First-principles data

| Crystal | System | Functional | Result | expt. |
|---|---|---|---|---|
| cubic zinc monosulfide | - | HSE06 | calculated band gap 3.49 eV | band gap = 3.66 eV (zincblende, 300 K) |
| B1 barium monosulfide | -2.4% (110) biaxial strain, out-of-plane dimension fixed | vdW-DF-cx | energy relative to the unstrained cell 13.62 meV/atom; mean in-plane stress, positive in tension -2.975 GPa | - |